Computed values

1. trigonal Al6PdCa2 (space group No. 164): r²SCAN E_form -0.41 eV atom⁻¹
2. Ca3RhZn (space group Pmmn): r²SCAN E_form -0.31 eV atom⁻¹
3. tetragonal Bi2Sc4O (space group No. 139): r²SCAN E_form -1.36 eV atom⁻¹
4. trigonal Mo2AcCsO8 (space group No. 164): r²SCAN E_form -2.60 eV atom⁻¹
5. tetragonal Ba2H2BrCl (space group No. 99): r²SCAN E_form -1.76 eV atom⁻¹
6. triclinic GaFeLa4 (space group No. 2): r²SCAN E_form -0.14 eV atom⁻¹
7. tetragonal AuRh4La2Ge3 (space group No. 115): r²SCAN E_form -0.83 eV atom⁻¹
8. triclinic FeLi4SbTe2O12 (space group No. 1): r2SCAN+U E_form -1.73 eV atom⁻¹
9. monoclinic ScBiSr2O6 (space group No. 14): r²SCAN E_form -2.68 eV atom⁻¹
10. monoclinic C12H8Br2N2O2 (space group No. 14): r2SCAN+rVV10 E_form 0.05 eV atom⁻¹
11. Li2RaMnV2O8 (space group P-3): r2SCAN+U E_form -2.61 eV atom⁻¹
12. monoclinic ScRb3O3 (space group No. 12): r²SCAN E_form -2.19 eV atom⁻¹
13. rhombohedral VInF6 (space group No. 148): r2SCAN+U E_form -3.00 eV atom⁻¹
14. orthorhombic Al5Ir2 (space group No. 66): r²SCAN E_form -0.76 eV atom⁻¹
15. monoclinic TaHfY2N4 (space group No. 10): r²SCAN E_form -1.76 eV atom⁻¹
16. CuHg(SeO3)2 (space group P21/c): r²SCAN E_form -0.75 eV atom⁻¹
17. monoclinic WCdF6 (space group No. 12): r2SCAN+U+rVV10 E_form -2.58 eV atom⁻¹
18. pseudo-hollandite Cr5RbSe8: r²SCAN E_form -0.96 eV atom⁻¹
19. hexagonal WLi6P4 (space group No. 186): r²SCAN E_form -0.69 eV atom⁻¹
20. tetragonal CoFe2V (space group No. 123): r²SCAN E_form -0.09 eV atom⁻¹
21. W2Rh3Zn (space group P4/mmm): r²SCAN E_form -0.28 eV atom⁻¹
22. monoclinic PbHBrF2 (space group No. 11): r²SCAN E_form -1.76 eV atom⁻¹
23. triclinic Co2NiBaF8 (space group No. 2): r2SCAN+U E_form -2.71 eV atom⁻¹
24. monoclinic Rh4LaO8 (space group No. 12): r²SCAN E_form -1.40 eV atom⁻¹